Computed values

PBE0-D3(BJ)//ωB97X-D3(BJ) run on the gas-phase dissociative ionization e⁻ + Al(SiH3)Cl → AlCl⁺ + SiH3 + 2 e⁻ (remark: not checked against measurements) finished: minimum energy thermochemically required for the reaction at 0 K = 10.29 eV
r2SCAN-D4//ωB97X-D3(BJ) run on gas-phase dipolar dissociation e⁻ + WOCl4(C2H4) → WOCl4⁻ + C2H4⁺ + e⁻ (remark: not checked against measurements) finished: minimum energy thermochemically required for the reaction at 0 K = 7.04 eV
PBE0-D3(BJ)//ωB97X-D3(BJ) run on dissociative electron attachment to gas-phase SnH2I yielding I⁻ and SnH2 (remark: not checked against measurements) finished: minimum energy thermochemically required for the reaction at 0 K = -1.11 eV
PBE0-D3(BJ)//ωB97X-D3(BJ) run on gas-phase dissociative electron attachment e⁻ + Hf(NEt2)4 → Hf(NEt2)3 + NEt2⁻ (remark: not checked against measurements) finished: minimum energy thermochemically required for the reaction at 0 K = 3.34 eV